Calculated properties

compound & symmetry & method & formation energy [eV per atom] \\
\hline
Ga$_5$BAs$_6$ & No. 6 & r²SCAN & -0.31 \\
β-NaFeO2-type zinc germanium dinitride & - & SevenNet-0 (machine-learned potential) & -0.24 \\